Calculated properties

formula & symmetry & method & ΔH$_f$ [eV atom⁻¹] \\
\hline
Pd$_4$InSe$_8$ & F$\bar{4}$3m & r2SCAN & -0.33 \\
K$_2$CdNpO$_6$ & Fm$\bar{3}$m & r2SCAN & -2.06 \\
YMg$_2$GeN & P4/mmm & r2SCAN & -0.92 \\
YbCu$_4$Ga$_8$ & I4/mmm & r2SCAN & -0.21 \\
Sr$_6$CuBi$_2$ & P$\bar{6}$2m & r2SCAN+rVV10 & -0.57 \\
Ba$_2$SrOs$_3$O$_{12}$ & R$\bar{3}$m & r2SCAN & -1.88 \\
Rb6SnF12 & R-3 & r2SCAN & -2.60 \\
W$_3$Mo$_2$Cr & Cmmm & r2SCAN & 0.08 \\
Sc$_4$Cu$_2$AuZn & R$\bar{3}$m & r2SCAN & -0.45 \\
HfPd$_5$Sn & P4/mmm & r2SCAN & -0.71 \\
TiCr$_6$P$_4$ & P$\bar{6}$m2 & r2SCAN & -0.53 \\
Lu$_2$Os$_2$Si$_2$C & C2/m & r2SCAN & -0.76 \\
NiRh$_4$Si$_2$ & R$\bar{3}$m & r2SCAN & -0.63 \\
Sr$_6$MgTe$_8$O$_{22}$ & P1 & r2SCAN & -1.93 \\
ScTiFeSi$_2$ & C2/m & r2SCAN & -0.64 \\
Ba2MgUTe5 & Cmc21 & r2SCAN+rVV10 & -1.51 \\
RbPaTe$_3$ & P6$_3$/mmc & r2SCAN+rVV10 & -1.07 \\
Bi$_2$Fe$_2$Al$_2$O$_9$ & Pbam & r2SCAN+U & -2.15 \\
Ag$_3$Au$_8$In$_2$ & Cmmm & r2SCAN & -0.08 \\
RaGdCuSe₃ & Cmcm & r2SCAN+rVV10 & -1.80 \\
Cs$_7$Mg$_6$F$_{19}$ & C2/m & r2SCAN & -3.47 \\
PtZnAl$_2$ & Cmcm & r2SCAN & -0.60 \\
Y$_3$Pt$_8$In & R3m & r2SCAN & -1.03 \\
Ba$_3$PdIn & C2/m & r2SCAN & -0.43 \\